## WC in P6̄m2, WC-type phase, under pure shear stress on (112̄2) along [112̄3̄]
DFT-PBEsol results
remark: the same calculation in r2SCAN missed its lab check
ideal shear strength (first peak of the true stress): 58.0 GPa